LDA gives monoclinic InGaSb$_2$ (Cm) (remark: doubtful: it includes the strain energy of another functional's geometry) a heat of formation of 0.01 eV per atom.